With RPBE ΔSCF on r2SCAN+rVV10 geometries, we obtain for a surface Ru atom (bonded to O and 9 Ru, and to 2 C of the adsorbate; 0.9 Å below the adsorbate-free surface's top heavy atom) beside intact adsorbed RuCpEt(CO)2 on (0001) face of ruthenium with 25% of its hcp hollows filled by oxygen in a 2×2 superstructure (coverage 0.99 × 10¹⁴ cm⁻²) (remark: its lab check passed, but had no case like this; at best metastable, as a reacted form is lower) a Ru 3d5/2 BE (vs. EF, one-point calibration to experiment) of 280.12 eV and a Ru 3d5/2 binding energy shift relative to the substrate peak of 0.13 eV.